compound, case, functional, calculated minimum direct band gap [eV]
BiSbTe3, 2D form, PBE+D3(BJ), 1.046